HSE06 ΔSCF on r2SCAN+rVV10 geometries predicts that a Ru atom (bonded to 7 C, and to N and Si of the surface) of intact adsorbed Ru(EtCp)2 on pristine (0001) facet of β-phase Si3N4 (coverage 0.67 per nm²) (remark: not checked against measurements; the surface is metastable, as it has a lower form; partly dissociated, with a bond stretched by over 18%; less sure for a transition metal in a compound) has a core-level Ru 3d5/2 binding-energy shift (relative to Ru bonded to 10 C in gaseous Ru(EtCp)2) of 1.05 eV.